Compound & System & Theory & Remark & Result \\
\hline
Cr_W-V_Se defect pair in a free-standing 2H-WSe$_2$ monolayer & - & rev-vdW-DF2 & its spin or shape changed in this method; such values missed their lab check & transition level above valence band (+1/0) -0.57 eV; transition level below conduction band (+1/0) 2.17 eV; transition level relative to the vacuum level (+1/0) -5.88 eV; transition level above valence band (0/-1) 0.89 eV; transition level below conduction band (0/-1) 0.71 eV; transition level relative to the vacuum level (0/-1) -4.42 eV \\
amorphous oxide with a metal composition of In:Ga:Zn = 4:2:3 & O atom (neighbours Ga at 1.84 Å (which has 3 O), Zn at 1.97 Å (4 O), In at 2.11 Å (5 O), In at 2.63 Å (6 O); 2.82 Å from the defect) at an O vacancy (charge +1; the missing O was bonded to 1 In, 1 Ga and 1 Zn; nearest metals Ga at 1.7 Å, In at 2.0 Å, Zn at 2.3 Å, In at 3.2 Å and Zn at 3.4 Å) & r2SCAN & a learned potential made the glass; this form is never the stable one in HSE06 & net s spin on the atom (in its PAW sphere) 0.002 electrons; net p spin on the atom (in its PAW sphere) 0.052 electrons \\